DFT results

YSc₄ (I4/mmm, No. 139), neutral vacancy on the Y sublattice, 25 atoms per supercell; DFT-r2SCAN; average outward displacement of the defect's nearest neighbors: -0.014 Å; largest displacement magnitude among host-lattice atoms: 0.293 Å
SrBiAs (Cmcm, No. 63), neutral vacancy on the Sr sublattice, 30 atoms per supercell; DFT-r2SCAN; average outward displacement of the defect's nearest neighbors: -0.030 Å; largest displacement magnitude among host-lattice atoms: 0.320 Å
Ta₂NbVO₁₀ (Amm2, No. 38), neutral Nb-on-Ta antisite (site 1 of 2), 28 atoms per supercell; DFT-HSE06; average outward displacement of the defect's nearest neighbors: -0.003 Å; largest displacement magnitude among host-lattice atoms: 0.016 Å
AgAuS₂ (C2/m, No. 12), neutral vacancy on the Au sublattice, 36 atoms per supercell; DFT-r2SCAN; average outward displacement of the defect's nearest neighbors: 0.226 Å; largest displacement magnitude among host-lattice atoms: 0.619 Å
In₃GaAl₂P₆ (Cm, No. 8), neutral P-on-Al antisite (site 2 of 2), 36 atoms per supercell; DFT-r2SCAN; average outward displacement of the defect's nearest neighbors: 0.048 Å; largest displacement magnitude among host-lattice atoms: 0.300 Å
CsTaI6 (C2/c), neutral I vacancy (site 1 of 3), 32-atom cell; DFT-r2SCAN; average outward displacement of the defect's nearest neighbors: 0.571 Å; largest displacement magnitude among host-lattice atoms: 0.576 Å
NiSbAs (Pmn2₁, No. 31), neutral Sb-on-Ni antisite, 24 atoms per supercell; DFT-r2SCAN; average outward displacement of the defect's nearest neighbors: 0.274 Å; largest displacement magnitude among host-lattice atoms: 0.322 Å
Si₈C₇Ge (Amm2, No. 38), neutral vacancy on the C sublattice (site 4 of 4), 32 atoms per supercell; DFT-r2SCAN; average outward displacement of the defect's nearest neighbors: 0.068 Å; largest displacement magnitude among host-lattice atoms: 0.217 Å
Fe3Co (I4/mmm), neutral Co vacancy, 32-atom cell; DFT-r2SCAN; average outward displacement of the defect's nearest neighbors: -0.070 Å; largest displacement magnitude among host-lattice atoms: 0.072 Å
BaSrAl4O8 (Imm2), neutral O vacancy (site 3 of 3), 28-atom cell; DFT-PBEsol; average outward displacement of the defect's nearest neighbors: -0.138 Å; largest displacement magnitude among host-lattice atoms: 0.178 Å
HfZrRuRh (F4̄3m, No. 216), neutral Hf-on-Zr antisite, 32 atoms per supercell; DFT-r2SCAN; average outward displacement of the defect's nearest neighbors: -0.018 Å; largest displacement magnitude among host-lattice atoms: 0.028 Å
PtCuAl2 (Fm-3m), neutral Pt-on-Al antisite, 32-atom cell; DFT-r2SCAN; average outward displacement of the defect's nearest neighbors: 0.114 Å; largest displacement magnitude among host-lattice atoms: 0.166 Å